Computed values

MoVS3Te (space group P3m1, #156) / rVV10 / lattice constant a: 3.314 Å / unit cell dimension c: 25.27 Å
intermetallic MnRhNiGa (space group F-43m, #216), neutral V_Mn, calculated in a cell of 32 atoms / r²SCAN / average displacement of first-nearest-neighbor atoms away from the defect site: -0.026 Å / largest host-atom relaxation distance: 0.040 Å
Cr (space group Pm-3n, #223), Pb_Cr (14-fold site), substitution level 1/32 / r²SCAN+SOC (remark: doubtful: it includes the strain energy of another functional's geometry) / substitutional energy: 3.46 eV
intermetallic Ti2Au (space group I4/mmm, #139), neutral V_Au, calculated in a cell of 27 atoms / r²SCAN / density of states within about 0.4 eV of the Fermi energy: 0.694 states/eV per atom